DFT results

bare NiAl(110), N atom (bonded to 2 C and Si, and to Al of the surface; one of 2 alike) of intact adsorbed SiH(NMe2)3, coverage 1.08 per nm²
functional: PBEsol ΔSCF on r2SCAN+rVV10 geometries
remark: its lab check passed, but had no case like this; at best metastable, as a reacted form is lower; the hole is probably overscreened in this small cell
N 1s core-electron binding energy (CEBE) from E<sub>F</sub> on a scale anchored to one measured line: 399.97 eV

monolayer of GaS atop a polar Ga<sub>2</sub>S<sub>3</sub> monolayer isostructural with α-In<sub>2</sub>Se<sub>3</sub>, 1×1 GaS on the tetrahedral side of a 1×1 polar layer strained to match, P toward GaS
functional: r2SCAN+rVV10
remark: not checked against measurements
valence band maximum at 0.31 of the way from Γ to M relative to the upper vacuum level: -5.528 eV
layer-projected weight of the valence band maximum (VBM) on layer 1 from the bottom: 100 %
layer-projected weight of the valence band maximum (VBM) on layer 2 from the bottom: 0.00 %
conduction band edge at M with respect to the vacuum level above the slab: -3.752 eV
contribution of layer 1 from the bottom to the conduction band minimum: 11 %
contribution of layer 2 from the bottom to the conduction band minimum: 89 %

CH<sub>2</sub> adsorbed on the Ru (10-11) facet
functional: r2SCAN+rVV10//rev-vdW-DF2
remark: the same calculation in rev-vdW-DF2 missed its lab check
E<sub>f</sub> (vs. CH<sub>4</sub>(g), H<sub>2</sub>(g)): 0.15 eV

amorphous carbon-doped silicon oxide (SiCOH) with a methyl/Si molar ratio of two thirds (represented by Si<sub>27</sub>C<sub>18</sub>O<sub>45</sub>H<sub>54</sub>), one N2 molecule, lowest-energy solute site in one amorphous cell, centred 2.82 Å from the nearest atom of the solute-free host, minimum solute–host separation r(N–H) = 2.68 Å
functional: rev-vdW-DF2 on r2SCAN+rVV10 geometries
remark: not checked against measurements; the glass is a bond-switching model
solution energy (relative to the free gas, negative if bound): -0.23 eV

Si-I, silicon vacancy, charge -1, spin 1/2, about C2v symmetry, nucleus: Si with 4 Si at 2.36 to 2.37 Å, 6.12 Å from the atom with the most spin, mean of 2 alike
functional: DD-PBE0 on HSE06 geometries
remark: not the lowest state that a search found; the ground state is unsure; the isotropic part lacks core polarization
A<sub>iso</sub>(²⁹Si): -9.60 MHz
anisotropic part b of the silicon-29 hyperfine interaction (where A∥ = a + 2b): -1.79 MHz

a 3-atom Ti cluster on bare β-Mo2N(001), lowest form found, unreacted with the surface
functional: RPBE
remark: the same calculation in r2SCAN+rVV10 missed its lab check; rests on an intact structure that is metastable against reacting with the surface
reaction energy for cluster(N) → cluster(N−1) + isolated adatom, all adsorbed: 0.87 eV

2H-AlN, pair made of a carbon-on-nitrogen substitution and an oxygen-on-nitrogen substitution, lowest-energy configuration for each charge state
functional: DD-r2SCAN
remark: its two charges lie on unlike sites or axes; not checked against measurements
(+1/0) charge transition level above the VBM: 1.70 eV
pressure coefficient of the (+1/0) transition level relative to the valence band maximum: 1 meV/GPa
shift per unit pressure of the (+1/0) trap depth measured from the conduction band edge, E<sub>C</sub> − E<sub>T</sub>: 43 meV/GPa

bare (110) face of GaAs, intact adsorbed acetylacetone (enol), areal coverage of 0.74 per square nanometer
functional: r2SCAN on r2SCAN+rVV10 geometries
adsorbate-induced vacuum level shift relative to the adsorbate-free surface: -1.16 eV